{"formula": "orthorhombic Au₄ZnIn", "sg": "Imma", "xc": "r²SCAN", "interband ε2 (3 eV)": 6.4, "interband ε2 (5 eV)": 4.1}
{"formula": "tetragonal CoRhIr₂", "sg": "I4/mmm", "xc": "r²SCAN", "interband ε2 (0.5 eV)": 117, "interband ε2 (0.75 eV)": 96, "interband ε2 (1 eV)": 76, "interband ε2 (1.25 eV)": 69, "interband ε2 (1.5 eV)": 59, "interband ε2 (2 eV)": 44}